DFT results

1. lanthanum yttrium oxide LaYO2 (space group R-3m, rhombohedral): HSE12 computed ε(lowest unoccupied) − ε(highest occupied) 0.000 eV
2. In2Ge2O7 (space group Fd-3m), P substituting for O (2-fold site), 1 in 28: DFT-HSE06 (remark: doubtful: the k-points may have missed a band edge, or a crossing of bands) computed ε(lowest unoccupied) − ε(highest occupied) 0.362 eV